Simulation summary

## anatase TiO2 with 1 Sc for Ti and 1 interstitial Li in 16 formula units, lowest arrangement found, stress-free, space group Pmm2
r2SCAN+rVV10 results
remark: not checked against measurements
shortest unit-cell edge: 3.799 Å
length of the second-longest cell vector: 3.813 Å
max(a, b, c): 9.507 Å
V/f.u.: 34.43 Å³
maximum atomic offset with respect to the ideal structure: 0.28 Å